Computed values

Hf4CoP in #124, under uniaxial strain of -2.25% in the [001] direction
functional: optB88-vdW
average DOS within approximately ±0.4 eV of the Fermi level: 0.901 states/eV per atom

Ti5Ta in #189
functional: PET-OMAD-S (machine-learned potential)
frequency of the lowest Γ-point optical mode (negative values denote imaginary frequencies): 111.8 cm⁻¹

C38H40Cl6N6O2S2 in #2, P = 2 GPa
functional: mBEEF
hole effective mass m_h* harmonically averaged over directions: 0.870 m_e

PbH3F in #62
functional: rMS-RPBEl
electron band mass: 0.60 m_e

Mn2FePtNi8 in #8, -0.8% (100) biaxial strain
functional: HISS
average DOS within approximately ±0.4 eV of the Fermi level: 0.185 states/eV per atom
near-E_F spin polarization: 6.37 %
largest local magnetic moment (spin contribution): 4.016 Bohr magnetons

Pb2TcO4 in I4/mmm
functional: r2SCAN+rVV10
optical reflectivity at a wavelength of 589 nm: 26.75 %
n(589 nm): 2.825
extinction coefficient κ (λ = 589 nm): 0.893
n(193 nm): 1.974
extinction coefficient κ (λ = 193 nm): 1.956

Ag2CuSiO4 in #82
functional: SCAN
remark: doubtful: it includes the strain energy of another functional's geometry
formation enthalpy: -1.31 eV/atom

LaY4Cd5 in P4/mmm
functional: WC
average DOS within approximately ±0.2 eV of the Fermi level: 1.181 states/eV per atom